| formula | space group | system | theory | result |
|---|---|---|---|---|
| BaZn2Al | R-3m | - | vdW-DF3-opt2 | density of states within about 0.2 eV of the Fermi energy 0.661 states/eV per atom; ⟨v_F⟩ 4.990 10⁵ m/s |
| Ir2PdLi3 | Cmmm | - | HSE06 | density of states within about 0.2 eV of the Fermi energy 0.559 states/eV per atom |
| PtCo2Cu3 | P-6m2 | - | rSCAN | density of states within about 0.2 eV of the Fermi energy 0.448 states/eV per atom; spin polarisation near the Fermi level -33.30 %; largest atomic spin magnetic moment 1.947 Bohr magnetons |
| NbPtCu | P-6m2 | - | r²SCAN | density of states within about 0.2 eV of the Fermi energy 0.656 states/eV per atom; ⟨v_F⟩ 5.162 10⁵ m/s; directionally averaged bare plasma frequency 6.207 eV; in-plane Drude plasma frequency 5.709 eV; Drude ħω_p (c-axis component) 7.100 eV; directionally averaged resistivity–mean free path product 7.786 10⁻¹⁶ Ω m² |
| ScRhAu2 | P4/mmm | +3% uniaxial strain along [110], other dimensions held | mBEEF | density of states within about 0.2 eV of the Fermi energy 0.135 states/eV per atom; strain energy per atom 7.956 meV/atom; uniaxial stress σ (positive in tension) 5.633 GPa |
| IrRh4Al5 | P4/m | - | mBEEF | density of states within about 0.2 eV of the Fermi energy 0.255 states/eV per atom |
| TiWS3Se | P3m1 | - | r²SCAN+D3(BJ) | density of states within about 0.2 eV of the Fermi energy 0.354 states/eV per atom |
| Ti3SnH | Pm-3m | - | r²SCAN | density of states within about 0.2 eV of the Fermi energy 1.027 states/eV per atom; directionally averaged bare plasma frequency 2.790 eV; directionally averaged resistivity–mean free path product 12.84 10⁻¹⁶ Ω m² |
| Hf3Se | Cmcm | lattice parameters set to Ti3Se values | optPBE-vdW | density of states within about 0.2 eV of the Fermi energy 0.436 states/eV per atom |
| tetragonal MoO2 | - | shear strain of +1.2% between the [110] and [001] directions | HSE06 | density of states within about 0.2 eV of the Fermi energy 0.074 states/eV per atom; spin polarisation near the Fermi level 100 %; largest atomic spin magnetic moment 1.354 Bohr magnetons; strain energy per atom 0.532 meV/atom; shear stress τ 1.270 GPa |
| Ti5WAu2 | P-4m2 | - | LDA | density of states within about 0.2 eV of the Fermi energy 0.731 states/eV per atom |
| Ti3GaC | Cmcm | under uniaxial strain of -2.4% in the [001] direction | r²SCAN-L | density of states within about 0.2 eV of the Fermi energy 0.665 states/eV per atom |